Simulation summary

At the r2SCAN+rVV10 level, C16H17F3N2O2 (P-1) shows a n(N 2p) per atom summed over filled states of 3.1, an occupied N 2p band center relative to the valence band maximum of -4.62 eV, a n(F 2p) per atom summed over filled states of 5.1 and an occupied F 2p band center relative to the valence band maximum of -6.53 eV.
At the r2SCAN level, MgZr2Ge2 (P4/mbm) shows a real part of the relative permittivity at 633 nm of 8.7 and an imaginary part of the dielectric function at 633 nm of 20.
According to r2SCAN, CaPd(CO₃)₂ (R3̄) has a maximum integrated spin magnetization within an atomic sphere of 1.36 μ_B.
At the r2SCAN level, NaTbSi₂O₆ (P2₁/c) shows an electron band mass of 0.50 m_e.
At the r2SCAN level, Ti₅Sn (P6̄2m) shows an Im ε_inter at ħω = 3 eV of 15 and an Im ε_inter at ħω = 5 eV of 6.5.
At the r2SCAN level, EuCdPb (P63mc) shows a real part of the relative permittivity at 633 nm of 16 and an imaginary part of the dielectric function at 633 nm of 38.
At the r2SCAN+rVV10 level, KTlTe (Pnma) shows a mean Bader atomic volume of potassium of 21.9 Å^3, a mean Bader atomic volume of thallium of 36.3 Å^3 and a mean Bader atomic volume of tellurium of 49.9 Å^3.
According to r2SCAN, Na2BaNiH8 (P-3m1) has a formation energy per atom of -0.3 eV per atom.
According to r2SCAN, MnRh₄ (I4/m) has a G of 124 GPa, a Young's modulus of elasticity of 315 GPa, a Poisson ratio of 0.27, a D_calc of 11.3 g/cm3, a K of 229 GPa and a universal anisotropic index of 0.49.
At the r2SCAN level, BaNiGa (P213) shows a distance between the nearest nickel and gallium atoms of 2.38 Å and a distance between the nearest barium and nickel atoms of 2.89 Å.
According to r2SCAN, PrBi2O4Br (P4/mmm) has an energy offset between the first and second valence bands of 0.56 eV.
According to r2SCAN, Ag2PbTiF8 (P2/m) has a mean Bader atomic volume of silver of 20.2 Å^3, a mean Bader atomic volume of lead of 22.0 Å^3, a mean Bader atomic volume of titanium of 6.5 Å^3 and a mean Bader atomic volume of fluorine of 13.8 Å^3.
According to r2SCAN+rVV10, PtCr₂Te₆ (P3̄1m) has a total magnetic moment per atom of 0.0 μB per atom.
According to r2SCAN+rVV10 shifted to the HSE06 gap, Sr₄PSe₂Cl (I4/mmm) has a refractive index at 589 nm (E ⊥ c) of 2.46 and an index of refraction along c at a wavelength of 589 nm of 2.67.
At the r2SCAN+U level, CuMnSbO₆ (P4₂nm) shows a ratio of bulk modulus to shear modulus of 1.99, a longitudinal sound velocity of 7.65 km s⁻¹, a vt of 4.20 km s⁻¹, a Debye sound velocity vD of 4.68 km s⁻¹, a T_Debye of 643 K and an amorphous limit of the lattice thermal conductivity of 1.9 W m⁻¹ K⁻¹.
According to r2SCAN, NiRhCuAl (F-43m) has a G of 76.8 GPa, a Young's modulus of elasticity of 204 GPa, a Poisson ratio of 0.33, a D_calc of 8.60 g/cm3, a K of 200 GPa and a universal anisotropic index of 1.7.
According to r2SCAN+rVV10, RbBr·H₂O (Pmma) has a n(Rb 4p) per atom summed over filled states of 6.0, an occupied Rb 4p band center relative to the valence band maximum of -8.59 eV, a n(O 2p) per atom summed over filled states of 5.1, an occupied O 2p band center relative to the valence band maximum of -3.50 eV, a n(H 1s) per atom summed over filled states of 0.4 and an occupied H 1s band center relative to the valence band maximum of -6.36 eV.
According to r2SCAN, Ba₂AgGe₂Si (Fmmm) has a mean Bader atomic volume of barium of 28.3 Å^3, a mean Bader atomic volume of silver of 26.4 Å^3, a mean Bader atomic volume of germanium of 28.1 Å^3 and a mean Bader atomic volume of silicon of 26.4 Å^3.
At the r2SCAN+rVV10 level, ZrBi (P4/nmm) shows a small-sphere absorption in water over the 400–700 nm range of 13 μm²/μm³ and a small-sphere absorption in water over the 700–1350 nm range of 5.6 μm²/μm³.
According to r2SCAN+rVV10, RbLiNpSe₃ (P2₁/m) has a total magnetic moment per atom of 0.0 μB per atom.
At the r2SCAN+rVV10 level, RbNaZrBr₆ (P3̄1c) shows an in-plane (ab) hole effective mass of 17 m_e and a c-axis hole mass mh,c of 9.6 m_e.
According to r2SCAN, NiAg2Zn5 (I4/mmm) has an Im ε_inter at ħω = 0.5 eV of 65, an Im ε_inter at ħω = 0.75 eV of 29, an Im ε_inter at ħω = 1 eV of 20, an Im ε_inter at ħω = 1.25 eV of 16, an Im ε_inter at ħω = 1.5 eV of 12 and an Im ε_inter at ħω = 2 eV of 15.
At the r2SCAN level, SrLaRu2Si2 (P4mm) shows a reflectance dip wavelength of 440 nm and a reflectance at the dip of 35 %.
According to r2SCAN, V₄C₂SbS (P6̄m2) has an orbital-resolved DOS at EF for V 3d (eV⁻¹ per V atom) of 1.03, an orbital-resolved DOS at EF for C 2p (eV⁻¹ per C atom) of 0.056, an orbital-resolved DOS at EF for Sb 5s (eV⁻¹ per Sb atom) of 0.021, an orbital-resolved DOS at EF for Sb 5p (eV⁻¹ per Sb atom) of 0.35 and an orbital-resolved DOS at EF for S 3p (eV⁻¹ per S atom) of 0.091.
At the r2SCAN level, TaMoCo (Ima2) shows an Im ε_inter at ħω = 3 eV of 23 and an Im ε_inter at ħω = 5 eV of 14.
At the r2SCAN level, PdCuAs (I4mm) shows a reflectance dip wavelength of 700 nm and a reflectance at the dip of 51 %.
At the r2SCAN level, Y₃Pd₂Ag₃ (P6̄2m) shows a distance between the nearest yttrium and palladium atoms of 2.90 Å and a distance between nearest silver atoms of 2.91 Å.
According to r2SCAN+U shifted to the HSE06 gap, CdMn(CO₃)₂ (R3̄) has a RI (long-wavelength limit) of 1.75, a high-frequency dielectric constant of 3.07, a refractive index n (λ = 589 nm) of 1.77, a birefringence Δn at long wavelengths of 0.200, an optical anisotropy Δn (589 nm) of 0.212 and an Abbe value of 49.
At the r2SCAN level, Sr₂Ag₁₆In (R3m) shows an avg. Bader charge (Sr) of 1.44 e, an avg. Bader charge (Ag) of -0.20 e and an avg. Bader charge (In) of 0.33 e.
According to r2SCAN, LiAg₂Al (Fm3̄m) has a bulk modulus of 82 GPa.
At the r2SCAN+rVV10 level, C₁₁H₁₅N₃O₅ (P1̄) shows a single-crystal elastic constant C45 of 0.0 GPa, a single-crystal elastic constant C46 of 0.0 GPa and a single-crystal elastic constant C56 of -0.7 GPa.
At the r2SCAN level, Sc₄P₃S (Pm3̄m) shows an EFG Vzz (P) of -0.37 ×10²¹ V/m², an EFG asymmetry parameter η at the P site of 0.00 and an EFG Vzz (S) of 0.00 ×10²¹ V/m².